Simulation summary

formula & space group & case & functional & work function [eV] \\
\hline
orthorhombic Nd₂Co₂In(010) surface & Cmmm, No. 65 & - & r²SCAN & 3.72 \\
orthorhombic Hf₂ZrO(130) surface & Cmmm, No. 65 & - & r²SCAN & 4.22 \\
rhombohedral La₃Cu₂(10-11) surface & R-3, No. 148 & - & r²SCAN & 3.01 \\
cubic Pa₂Co₆B(311) surface & Fm-3m, No. 225 & - & r²SCAN & 3.74 \\
orthorhombic Mg₃NiRh₂(151) surface & Cmmm, No. 65 & no spin & PBEsol & 3.93 \\
Y2Co17 & R-3m & (10-11) surface & r²SCAN & 3.84 \\
La3ZrO & Pm-3m & (111) surface & r2SCAN+rVV10 & 3.41 \\
monoclinic AuNb₂Se₆(20-1) surface & C2/m, No. 12 & - & r2SCAN+rVV10 & 5.00 \\
hexagonal CoRu₃(10-10) surface & P6₃/mmc, No. 194 & - & r²SCAN & 4.85 \\
Sc2Ni4Ga3 & R-3m & (10-17) surface & r²SCAN & 3.93 \\
Y3GeSe2 & Immm & (103) surface & r²SCAN & 2.96 \\
monoclinic Ho₂Re₂C₃(20-1) surface & C2/m, No. 12 & - & PBEsol & 2.71 \\
YHf3N4 & P63/mmc & (10-16) surface & r²SCAN & 3.13 \\
tetragonal Hf₄Se(101) surface & I-42d, No. 122 & - & r²SCAN & 3.73 \\
tetragonal SrZn₂Sb₂(001) surface & I4/mmm, No. 139 & - & r²SCAN & 2.22 \\
rhombohedral Hf₂Nb₂C₃(10-14) surface & R-3m, No. 166 & - & r²SCAN & 3.32 \\